According to r2SCAN, C2 Hf1 Nb3 Sn2 [P3m1] has a K_0 of 166 GPa.

At the r2SCAN level, Al2 Fe3 Si1 [P6₃/mmc] shows an electric field gradient (EFG) V_zz at iron nuclei of -6.92 ×10²¹ V/m², an iron electric field gradient (EFG) asymmetry parameter of 0.04, an electric field gradient (EFG) V_zz at aluminum nuclei of -1.66 ×10²¹ V/m², an aluminum electric field gradient (EFG) asymmetry parameter of 0.00, a modulus of the aluminum nuclear quadrupole coupling e²Qq/h of 5.88 MHz and a maximum aluminum nuclear quadrupole resonance (NQR) frequency of 1.76 MHz.

At the r2SCAN level, LaAg4Ga2 [Cmmm] (remark: metallic, and in good metals electrons carry most of the heat) shows a Pugh ratio (K/G) of 2.78, a longitudinal acoustic velocity of 3.89 km s⁻¹, a v_t of 1.92 km s⁻¹, an average speed of sound of 2.15 km s⁻¹, a Debye temperature of 236 K and a κ_min of 0.58 W/m-K.

At the r2SCAN+rVV10 level, C₁₀H₆CoN₆NaO₈ [P1̄] shows an E_hull of 346 meV per atom, an atomization energy per atom of 5.07 eV atom⁻¹ and a mass per unit volume of 2.12 g/cm^3.

According to r2SCAN, Ag3 Ca1 Ge2 [Immm] has an average QTAIM atomic volume of Ca of 13.4 Å3, an average QTAIM atomic volume of Ag of 21.2 Å3 and an average QTAIM atomic volume of Ge of 21.2 Å3.

According to r2SCAN, In3 Sr2 Y1 [Cmmm] has a N_4d(E_F) of Sr in states/(eV·Sr atom) of 0.37, a N_4d(E_F) of Y in states/(eV·Y atom) of 0.64, a N_5s(E_F) of In in states/(eV·In atom) of 0.049 and a N_5p(E_F) of In in states/(eV·In atom) of 0.42.

According to r2SCAN, Au1 F1 Sn1 [C2] has an interband part of Im ε(ω) at a photon energy of 0.5 eV of 21, an interband part of Im ε(ω) at a photon energy of 0.75 eV of 18, an interband part of Im ε(ω) at a photon energy of 1 eV of 17, an interband part of Im ε(ω) at a photon energy of 1.25 eV of 13, an interband part of Im ε(ω) at a photon energy of 1.5 eV of 15 and an interband part of Im ε(ω) at a photon energy of 2 eV of 16.

At the r2SCAN level, La2 Rh1 Si2 [C2/m] shows a 5d orbital population per La atom (occupied states) of 2.1, a centroid of the occupied La 5d PDOS (E_F = 0) of -2.27 eV, a 4f orbital population per La atom (occupied states) of 0.2, a centroid of the occupied La 4f PDOS (E_F = 0) of -1.60 eV, a 4d orbital population per Rh atom (occupied states) of 8.3 and a centroid of the occupied Rh 4d PDOS (E_F = 0) of -2.54 eV.

At the r2SCAN+rVV10 level, Co1 Pt1 Se4 [C2/m] shows an interband part of Im ε(ω) at a photon energy of 0.5 eV of 15, an interband part of Im ε(ω) at a photon energy of 0.75 eV of 23, an interband part of Im ε(ω) at a photon energy of 1 eV of 22, an interband part of Im ε(ω) at a photon energy of 1.25 eV of 22, an interband part of Im ε(ω) at a photon energy of 1.5 eV of 21 and an interband part of Im ε(ω) at a photon energy of 2 eV of 18.

At the r2SCAN+U level, MgV2(PO4)2 [C2/c] shows an electron band mass of 1.30 m0.

According to r2SCAN+rVV10, Co2 Ta1 Te6 [C2/m] has an interband part of Im ε(ω) at a photon energy of 0.5 eV of 14, an interband part of Im ε(ω) at a photon energy of 0.75 eV of 23, an interband part of Im ε(ω) at a photon energy of 1 eV of 22, an interband part of Im ε(ω) at a photon energy of 1.25 eV of 20, an interband part of Im ε(ω) at a photon energy of 1.5 eV of 22 and an interband part of Im ε(ω) at a photon energy of 2 eV of 17.

According to r2SCAN, Ba2 Ca1 N4 W1 [Fddd] has an effective mass of electrons along the crystallographic b axis of 0.75 m0, an electron effective mass along a of 1.2 m0 and a c-axis electron effective mass of 1.6 m0.

At the r2SCAN+rVV10 level, K3SmDy2S6 [C2/m] shows a volume per atom of 25.8 Å³/atom.

According to r2SCAN, Cu2 Ni1 Sc3 [Cmmm] has a K_0 of 102 GPa.

At the r2SCAN+U level, Co1 O6 Rh1 Sr1 [P1] shows a Pugh ratio (K/G) of 2.40, a longitudinal acoustic velocity of 5.87 km s⁻¹, a v_t of 3.03 km s⁻¹, an average speed of sound of 3.40 km s⁻¹, a Debye temperature of 430 K and a κ_min of 1.2 W/m-K.

According to r2SCAN+rVV10, O8 S2 Te1 [C2/m] has an electron DOS mass m_de of 1.2 m0, a 300 K effective density of conduction-band states N_C of 3.1e+19 per cm³, an energy separation between the two lowest conduction bands of 2.27 eV, a hole effective mass of 7.2 m0, a hole DOS mass m_dh of 14 m0 and an effective density of states at the valence band edge at room temperature of 1.4e+21 per cm³.

According to r2SCAN, Cu15 Ni2 Sr2 [R3̄m] has a N_4d(E_F) of Sr in states/(eV·Sr atom) of 0.37, a N_3d(E_F) of Ni in states/(eV·Ni atom) of 0.92 and a N_3d(E_F) of Cu in states/(eV·Cu atom) of 0.093.

At the r2SCAN+U+rVV10 level, Cl12 Mn5 Sr1 [C2/m] shows an effective mass of electrons along the crystallographic b axis of 1.4 m0 and an electron effective mass along a of 1.4 m0.

At the r2SCAN level, Co2 Pd1 Te4 [Fd3̄m] shows a DOS at the Fermi level of 0.34 per eV per atom.

At the r2SCAN + spin-orbit coupling level, Cs2 F6 Te1 [P3̄m1] shows a SOC-induced valence-band spin splitting of 0.00 meV, a spin-splitting coefficient α_VB of 0.00 eV Å, a SOC-induced conduction-band spin splitting of 0.00 meV and a conduction-band spin-splitting coefficient α of 0.00 eV Å.

According to r2SCAN, Ca2Au6Al3 [R-3c] has a bare conduction-electron plasma energy E_p of 3.58 eV, an energy of the lowest-lying plasmon of 10.79 eV, a −ε′/ε″ (633 nm) of 0.57, a solar absorptivity of the opaque material of 35 %, a fraction of daylight transmitted by a 10-nm-thick film of 30 % and a spectral extent of optical hyperbolicity of 0.00 eV.

According to r2SCAN, Ag3 In6 Sr2 [P6̄2m] has an abs. cross section per particle volume (small sphere in water, 400–700 nm) of 15 μm²/μm³ and an abs. cross section per particle volume (small sphere in water, 700–1350 nm) of 4.3 μm²/μm³.

At the r2SCAN+rVV10 level, La5ScSe6 [C2/m] shows a 5d orbital population per La atom (occupied states) of 2.2, a 4f orbital population per La atom (occupied states) of 0.2, a centroid of the occupied La 4f PDOS (E_F = 0) of -2.30 eV, a 3d orbital population per Sc atom (occupied states) of 1.8, a centroid of the occupied Sc 3d PDOS (E_F = 0) of -2.96 eV and a 4p orbital population per Se atom (occupied states) of 4.5.

At the r2SCAN level, Ca2FePt3Si4 [P-4m2] shows a magnitude of m_s(Fe) with SOC of 2.51 Bohr magnetons.